Hf5Zr5Pt6 [Amm2] (+1% biaxial strain in the (001) plane) was studied in r2SCAN, where its DOS near E_F (about ±0.4 eV) equals 0.835 states/eV per atom, its strain energy E_s equals 3.160 meV atom⁻¹ and its mean in-plane normal stress in the tension-positive convention equals 2.502 GPa. TiTa2Co9 [P4/mmm] (at 5 gigapascals) was studied in LAK, where its DOS near E_F (about ±0.4 eV) equals 0.730 states/eV per atom. Within PBEsol, CrNb3S6 [P6_322] (+1.5% (10-10) biaxial strain) (remark: doubtful) is found to have a DOS near E_F (about ±0.4 eV) of 0.260 states/eV per atom and a strain energy E_s of 4.639 meV atom⁻¹. TaNbW2 [Pm] was studied in PBE, where its DOS near E_F (about ±0.4 eV) equals 0.714 states/eV per atom and its energy relative to the P2/m ordering equals -1.878 meV atom⁻¹. Within rev-vdW-DF2, Cd2ZnO3 [C2/m] (on the lattice of Sn2ZnO3) is found to have a DOS near E_F (about ±0.4 eV) of 0.337 states/eV per atom. CSi5 [P-6m2] was studied in PBEsol, where its DOS near E_F (about ±0.4 eV) equals 0.154 states/eV per atom. Within PBEsol, SrTiZn6Ge3 [P-6] is found to have a DOS near E_F (about ±0.4 eV) of 0.355 states/eV per atom. Within PBE, Mo6AgS8 Chevrel phase (uniaxial strain ∥ [1-100]: +1.5%) (remark: doubtful) is found to have a DOS near E_F (about ±0.4 eV) of 0.546 states/eV per atom. Within r2SCAN+rVV10, NbMoS4 [P-3m1] (+1.6% biaxial strain in the (0001) plane) (remark: doubtful: the average over energy may be far from the value at the Fermi level itself, and can even change the other way) is found to have a DOS near E_F (about ±0.4 eV) of 0.347 states/eV per atom. Within LAK, ReSSe [P-6m2] is found to have a DOS near E_F (about ±0.4 eV) of 0.691 states/eV per atom. Within PBEsol, Sr3Ru2O5Br2 [I4/mmm] (+3% biaxial strain in the (001) plane) is found to have a DOS near E_F (about ±0.4 eV) of 0.660 states/eV per atom, a strain energy E_s of 10.11 meV atom⁻¹ and a mean in-plane normal stress in the tension-positive convention of 3.407 GPa. corundum-type V2O3 [R-3c] (spins alternating (10-10) planes) was studied in PBE, where its DOS near E_F (about ±0.4 eV) equals 0.638 states/eV per atom, its highest spin magnetic moment among all atomic sites equals 1.393 μ_B and its energy relative to the ferromagnetically initialized configuration equals -12.43 meV per V atom. When V2O3 (R-3c) is measured, the ordered moment is 1.2 μB (for V). Within PBEsol, klockmannite copper monoselenide [P6_3/mmc] (-0.75% (0001) biaxial strain) is found to have a DOS near E_F (about ±0.4 eV) of 0.322 states/eV per atom. WCrO4 [Cmmm] was studied in PBE (remark: doubtful: the cell's symmetry or starting geometry may have kept it from a lower structure), where its DOS near E_F (about ±0.4 eV) equals 0.190 states/eV per atom and its highest spin magnetic moment among all atomic sites equals 2.283 μ_B. Within revPBE, PbGe5C2 [P3m1] is found to have a DOS near E_F (about ±0.4 eV) of 0.185 states/eV per atom. MgMn4O8 [R-3m] (NSP calculation) was studied in PBE (remark: doubtful), where its DOS near E_F (about ±0.4 eV) equals 1.245 states/eV per atom. Within PBE, Ta2NbN3 [Imm2] (-2.25% uniaxial strain along [010]) is found to have a DOS near E_F (about ±0.4 eV) of 0.092 states/eV per atom. Within revPBE, FeSb3 [Im-3] is found to have a DOS near E_F (about ±0.4 eV) of 0.709 states/eV per atom, a spin polarization around the Fermi energy of -74.95 % and a highest spin magnetic moment among all atomic sites of 1.059 μ_B. CoNi7Si3Ge [Pm] (+2.4% uniaxial deformation along [001], cell otherwise fixed) was studied in RPBE, where its DOS near E_F (about ±0.4 eV) equals 0.465 states/eV per atom. Ti2CdSi [Imma] was studied in PBE+rVV10L, where its DOS near E_F (about ±0.4 eV) equals 0.834 states/eV per atom. Ti2SiGe3 [C222_1] was studied in WC, where its DOS near E_F (about ±0.4 eV) equals 0.366 states/eV per atom. CoCuTe4 [P2_1/c] was studied in PBEsol, where its DOS near E_F (about ±0.4 eV) equals 0.416 states/eV per atom. InGaBSb3 [Cm] (+2% uniaxial deformation along [010], cell otherwise fixed) was studied in PBE, where its DOS near E_F (about ±0.4 eV) equals 0.114 states/eV per atom, its strain energy E_s equals 2.928 meV atom⁻¹ and its σ (uniaxial, tension positive) equals 1.700 GPa. Pb3N2P2 [Pm] was studied in PBE, where its DOS near E_F (about ±0.4 eV) equals 0.295 states/eV per atom.